Calculated properties

formula & symmetry & case & method & remark & surface energy per unit area [J m-2] \\
\hline
Heusler Rh$_{2}$MnSi(331) surface & - & - & r²SCAN & - & 1.87 \\
NdPbGe & Cmcm & (150) surface & r²SCAN & - & 0.64 \\
hexagonal molybdic anhydride(10$\bar{1}$0) surface & P$\bar{6}$2m & - & r²SCAN & may be polar & 1.87 \\
monoclinic NiCrTe$_{4}$(100) surface & C2/m & - & r2SCAN+rVV10 & - & 0.24 \\
monoclinic Ta$_{3}$GaSi$_{5}$(111) surface & C2 & - & r²SCAN & - & 2.19 \\
triclinic PbZn$_{4}$SnO$_{4}$(001) surface & P1 & - & r2SCAN+rVV10 & - & 0.43 \\
orthorhombic La$_{2}$Ir$_{2}$O$_{7}$(001) surface & Imma & - & r²SCAN & - & 1.32 \\
monoclinic La$_{23}$PdO$_{24}$(O$_{2}$)$_{12}$(010) surface & Pm & - & r²SCAN & - & 0.92 \\
Cu6Si & R-3m & (10-11) surface & r²SCAN & - & 1.58 \\
Li2AgSc3S6 & P31m & (11-22) surface & r²SCAN & - & 0.52 \\
triclinic Na$_{7}$SrAl$_{8}$O$_{15}$N($\bar{1}$11) surface & P1 & - & r²SCAN & may be polar & 1.36 \\
A15 Nb$_{3}$Ir(310) surface & - & - & r²SCAN & - & 2.84 \\
LiBa3Cu5Ag & P21/m & (001) surface & r²SCAN & - & 0.34 \\
TlPaO3 & Pm-3m & (110) surface & r2SCAN+rVV10 & - & 1.16 \\
trigonal Li$_{2}$HfNb$_{6}$O$_{11}$(0001) surface & P$\bar{3}$m1 & - & r²SCAN & - & 1.72 \\
orthorhombic TaSn$_{2}$(111) surface & Fddd & - & PBEsol & - & 1.37 \\
Ag8CdAl6TcF32 & P-1 & (201) surface & r²SCAN & perhaps lowered by a distortion & 0.46 \\
hexagonal Hf$_{5}$As$_{4}$(10$\bar{1}$1) surface & P6$_{3}$/mcm & - & r²SCAN & - & 1.22 \\
tetragonal LiTaTeO$_{6}$(001) surface & P4$_{2}$nm & - & r²SCAN & may be polar & 1.47 \\
cubic AsS$_{3}$(111) surface & I2$_{1}$3 & - & r2SCAN+rVV10 & may be polar & 0.42 \\
trigonal CaGe$_{4}$(0001) surface & P$\bar{3}$m1 & - & r²SCAN & - & 0.93 \\
tetragonal CuBO$_{2}$(213) surface & I$\bar{4}$2d & - & r²SCAN & may be polar & 0.55 \\
orthorhombic BaSrGe(011) surface & Pnma & - & r²SCAN & - & 0.56 \\
Os4GeSi3 & P21 & (001) surface & r²SCAN & may be polar & 2.25 \\